Calculated properties

α-cristobalite SiO2(101) with 4.9 single silanols per nm², band of the Si-O stretch of OH bonded to Si (mixed with the bend of OH bonded to Si; motion of the slab's own bonds; 5 modes per cell) at the reacting site before the step O-H* + Si(nPr)Cl3 → O-Si(nPr)Cl2* + HCl, 1.6 nm² cell; GGA-PBEsol; average bond length for the stretching mode: 1.641 Å